We ran HSE06 on r2SCAN geometries on an O atom (bonded to 1 Ga and 2 Zn; 2.13 Å from the defect) at an O vacancy holding two H (charge +2; as one H on metal and a hydroxyl; the missing O was bonded to 2 Ga and 1 Zn; nearest metals Ga at 1.5 Å, Zn at 2.4 Å, Ga at 2.5 Å, Zn at 3.1 Å and Zn at 3.3 Å) in amorphous GaZnO_x (Ga/Zn = 1/1) (remark: such values missed their lab check; a learned potential made the glass) and found that its quadrupole coupling C_Q of ¹⁷O is 4.29 MHz.
When the Si–vacancy complex (Si_{As}–V_{As}) in ZB AsGa (charge +1, spin 1/2, about Cs symmetry, nucleus: Ga with 3 As at 2.45 to 2.46 Å, with the most spin) is calculated with r2SCAN on HSE06 geometries (remark: this charge is never the stable one), the net spin on the atom (in its Voronoi cell) is 0.389 electrons.
We ran HSE06 on r2SCAN geometries on a Ga atom (bonded to 5 O; 3.59 Å from the defect) at an O vacancy holding one H (charge +1; as H on metal; the missing O was bonded to 3 Ga; nearest metals Ga at 1.7 Å, Ga at 2.1 Å, Ga at 3.0 Å, Ga at 3.0 Å and Zn at 3.1 Å) in amorphous GaZnO_x (Ga/Zn = 2/1) (remark: such values missed their lab check; a learned potential made the glass) and found that its quadrupole coupling C_Q of ⁷¹Ga is 19.3 MHz.
We ran RPBE//rev-vdW-DF2 on the loss of one H atom from adsorbed (CH3)2NNH2 to the Ir(111) surface, leaving CH3N(CH2)NH2* and H*, at a PF3 precoverage of 2.9 per nm² (1.03 nm² cell) (remark: any barrier to entering the layer is left out) and found that its energy of the transition state relative to the gas-phase reactant is 0.66 eV.
When a single Mn adatom at an A step (with a square microfacet) of Pt(111) is calculated with RPBE (remark: the same calculation in r2SCAN+rVV10 missed its lab check on metal adatoms), the adsorption energy at the step's foot, from the free atom (negative if bound) is -4.276 eV.
We ran HSE06 hybrid DFT on the Sc–H complex (Sc_{Al}–H_{i}) in w-AlN (charge 0, spin 1/2, about Cs symmetry, nucleus: N with 3 Al at 1.87 to 1.88 Å, 1 Sc at 2.11 Å and 1 H at 2.15 Å, 2.15 Å from the atom with the most spin) (remark: this charge is never the stable one) and found that its isotropic ¹⁴N hyperfine coupling a is 10.3 MHz, its axial ¹⁴N hyperfine coupling b (A∥ = a + 2b) is 3.73 MHz, its quadrupole coupling eQVzz/h of ¹⁴N is -0.76 MHz, its field-gradient asymmetry η is 0.18, its net spin on the atom (in its Voronoi cell) is 0.066 electrons and its net s spin on the atom (in its PAW sphere) is 0.004 electrons.
When an O atom (bonded to 1 In, 1 Ga and 2 Zn; 3.03 Å from the defect) at an O vacancy with one H 2.2 Å away (charge -1; as H on metal; the missing O was bonded to 2 Ga and 1 Zn; the metals nearest to the vacant site are Ga at 1.6 Å, Ga at 1.6 Å, Zn at 2.1 Å, Ga at 3.2 Å and Zn at 3.4 Å) in amorphous InGaZnO4 quenched at 3 K/ps is calculated with LAK on r2SCAN geometries (remark: such values missed their lab check; a learned potential made the glass; metals trap two of the electrons, and in HSE06 such forms are almost never as stable as charge +1), the quadrupole coupling C_Q of ¹⁷O is 2.24 MHz.
When an O atom (bonded to 3 Ga at 1.84 to 1.90 Å) (the higher in coupling of 2 such) in a-Ga2O3 (defect-free, quenched sample 6) is calculated with r2SCAN meta-GGA (remark: such values missed their lab check; a learned potential made the glass), the quadrupole coupling C_Q of ¹⁷O is 5.22 MHz and the field-gradient asymmetry η is 0.70.